CaSnO3 (space group Cmcm, no. 63)
functional: r²SCAN
mean static relative permittivity ε_s: 12.5
mean energy ⟨ħω⟩ of the polar phonon modes: 71 meV
mean energy of the phonon modes ⟨E_ph⟩: 43 meV
experiment: CaSnO3 (Pnma): static permittivity 14 (ceramic)

MgZn3O4 (space group Cm, no. 8)
functional: r²SCAN
mean static relative permittivity ε_s: 8.0
mean energy ⟨ħω⟩ of the polar phonon modes: 73 meV
mean energy of the phonon modes ⟨E_ph⟩: 43 meV

Ag2Al2Te3Se (space group C2, no. 5)
functional: r²SCAN
mean static relative permittivity ε_s: 9.2
mean energy ⟨ħω⟩ of the polar phonon modes: 30 meV
mean energy of the phonon modes ⟨E_ph⟩: 19 meV

Ba2ZnSbP (space group P2_1/m, no. 11)
functional: r²SCAN
mean static relative permittivity ε_s: 17.8
mean energy ⟨ħω⟩ of the polar phonon modes: 20 meV
mean energy of the phonon modes ⟨E_ph⟩: 15 meV

Ta3N5 (space group Cmcm, no. 63)
functional: r²SCAN
mean static relative permittivity ε_s: 40.8
mean energy ⟨ħω⟩ of the polar phonon modes: 86 meV
mean energy of the phonon modes ⟨E_ph⟩: 50 meV

rock-salt CaS (space group Fm-3m)
functional: r²SCAN
mean static relative permittivity ε_s: 11.0
mean energy ⟨ħω⟩ of the polar phonon modes: 43 meV
mean energy of the phonon modes ⟨E_ph⟩: 25 meV
experiment: static permittivity 9.3

BaSi(PO4)2 (space group C2/m, no. 12)
functional: r²SCAN
mean static relative permittivity ε_s: 8.0
mean energy ⟨ħω⟩ of the polar phonon modes: 62 meV
mean energy of the phonon modes ⟨E_ph⟩: 65 meV

SrSi6N8 (space group Imm2)
functional: r²SCAN
mean static relative permittivity ε_s: 12.7
mean energy ⟨ħω⟩ of the polar phonon modes: 54 meV
mean energy of the phonon modes ⟨E_ph⟩: 70 meV